Simulation summary

When AsSY2 (#166) is calculated with r²SCAN, the ρ(300 K) for 8 nm × 8 nm wire from r2SCAN is 38.8 uOhm cm and the phonon-limited mass resistivity at 300 K is 92.9 μΩ cm g/cm³.